## PtZrSe3Te (P3m1, no. 156), substitutional Bi on the Te site, 1/4 substitution
PBE+D3(BJ) results
DOS within ~0.4 eV of E_F: 0.382 states/eV per atom

## PtNi3Ge2Si2 (Amm2)
DFT-PBE results
DOS within ~0.4 eV of E_F: 0.302 states/eV per atom